r2SCAN+rVV10 gives RhSbS4 (space group C2/m) (at 600 K) a median speed of the phonons responsible for heat conduction along the hardest heat-flow direction of 1.6 km s⁻¹ and a median lifetime of heat-carrying phonons along the direction of lowest thermal conductivity of 43 ps.